First-principles data

Q: What does rev-vdW-DF2 give for a parallel bilayer of GaS sliding from AbbA BccB to AbbA CaaC stacking (sites lettered from the bottom, anions in capitals) (remark: not checked against measurements)?
A: The peak interlayer shear stress τ_max is 288 MPa.

Task: estimate the rev-vdW-DF2 result for an antiparallel-stacked SnS2 bilayer (interlayer sliding, AbC AcB → AbC BaC) (stacking notation starts at the bottom, capitals mark anions) (remark: not checked against measurements).
Answer: peak interlayer shear stress τ_max 395 MPa

Task: estimate the DFT (LDA) result for a parallel bilayer of CdI2-type ZnBr2 on GaSe sliding from AbbA BcA to AbbA CaB stacking (stacking listed bottom to top, anions in uppercase, layers strained to a common in-plane lattice constant) (remark: not checked against measurements).
Answer: peak interlayer shear stress (out of AbbA BcA stacking) 246 MPa

Task: estimate the DFT (LDA) result for a bilayer of GaSe-type Ga2SSe (S-Ga-Ga-Se from the bottom) on SnS2 sliding from AbC AbbA to AbC BccB stacking (sites lettered from the bottom, anions in capitals, strained to a common lattice) (remark: not checked against measurements).
Answer: peak interlayer shear stress (out of AbC AbbA stacking) 407 MPa

Task: estimate the DFT (LDA) result for a bilayer of GaSe-type In2SeTe (Se-In-In-Te from the bottom) sliding from AbbA BccB to AbbA CaaC stacking (stacking notation starts at the bottom, capitals mark anions) (remark: not checked against measurements).
Answer: peak interlayer shear stress (out of AbbA BccB stacking) 412 MPa